Simulation summary

reaction SiH2I2* → SiH2I* + I* on Co/Si-terminated CoSi(100) precovered with 1.9 (Cp) per nm², cell cross-section 1.56 nm^2 | optB88-vdW//rev-vdW-DF2 (remark: the same calculation in rev-vdW-DF2 missed its lab check on clean surfaces' barriers; it may split as it lands; the barrier may be too high, as the path starts above the reactants' lowest state) | activation energy from the adsorbed reactant 0.62 eV
CH3C(CH3)C(CH3)CH3(ads) → CH3C(CH2)C(CH3)CH3(ads) + H(ads) on RuAl(110) with mixed Al/Ru termination | RPBE//rev-vdW-DF2 (remark: the reactant is unbound in this method, so this means little) | activation energy from the adsorbed reactant 0.41 eV
decomposition Ti(CH3)Cl* → TiCl* + CH3* on Si/Ti-terminated C54-structured TiSi2(131) (axes a < b < c) | optB88-vdW//rev-vdW-DF2 (remark: the same calculation in rev-vdW-DF2 missed its lab check; the surface itself rearranges) | activation energy from the adsorbed reactant 1.18 eV
W(CH3)6* → W(CH2)(CH3)5* + H* on Cl-precovered, Si-terminated tetragonal WSi2(112) (6.4 Cl/nm²), cell cross-section 1.24 nm^2 | rev-vdW-DF2 (remark: this method missed its lab check on clean surfaces' barriers; the surface itself rearranges; an adsorbed state may be short-lived; only a state on top of the layer, and a chemisorbed one may have been missed; the layer has a lower arrangement that the search missed; the layer rearranges into a higher form than its reference, and a lower one may exist; may include a further rebuilding of the surface; only an estimate, as no saddle converged) | activation energy from the adsorbed reactant 1.03 eV